{"formula": "a-InGaZnO4", "case": "Zn atom (bonded to 4 O and 1 H; to 4 O without the defect; 1.77 Å from the defect) at interstitial H (charge -1; as H on metal; nearest metals Zn at 1.6 Å, Zn at 1.8 Å, In at 2.7 Å, In at 2.7 Å and Zn at 3.2 Å)", "xc": "DFT-r2SCAN", "remark": "such values missed their lab check; a learned potential made the glass; usually not the lowest form at this charge; includes a lasting rearrangement of the glass", "quadrupole coupling C_Q of ⁶⁷Zn [MHz]": -13.0, "field-gradient asymmetry η": 0.30}